First-principles data

Task: estimate the MACE-MPA-0 (machine-learned potential) result for In2BiSbS6 (space group Pmn2_1, no. 31) (+0.75% equibiaxial strain in (100)).
Answer: softest optical mode frequency at q = 0 (negative if unstable) 13.20 cm^-1